Calculated properties

Formula	Space group	System	Method	Remark	Result
rhombohedral GaInZnO₄	R3m	W atom occupying an In lattice site, ordered structure, charge state +2, 1 unpaired electron, free-carrier scattering neglected, defect concentration 1 × 10²⁰ cm⁻³	r2SCAN + T-matrix and Boltzmann transport	this method missed its lab check on dopants that give free carriers; the defect's scattering is probably a little low; leaves out scattering by the defect's spin or reorientation; the change in the bonds probably reaches beyond the atoms calculated; the real, disordered material conducts heat much less well	lattice thermal conductivity perpendicular to the c axis at room temperature 19.8 W/m·K; lattice thermal conductivity along the c axis at room temperature 14.0 W/m·K
zinc-blende SiC	-	S atom occupying a C lattice site, defect charge +1, spin moment 1 μB, phonon-electron scattering not included	PBEsol (partly with r2SCAN force constants) + T-matrix and Boltzmann transport	the same calculation in r2SCAN missed its lab check on dopants that give free carriers; the defect's scattering is probably a little low; leaves out scattering by the defect's spin or reorientation; may not be converged in the phonon mesh	κ_lat(300 K) at a defect concentration of 1×10¹⁷ cm⁻³ 482 W/m·K; lattice thermal conductivity at room temperature for a defect concentration of 1 × 10¹⁸ cm⁻³ 475 W/m·K; κ_lat(300 K) at a defect concentration of 1×10¹⁹ cm⁻³ 426 W/m·K; lattice contribution to the thermal conductivity at room temperature with 1 × 10²⁰ defects per cm³ 282 W/m·K; κ_lat(300 K) at a defect concentration of 1×10²¹ cm⁻³ 142 W/m·K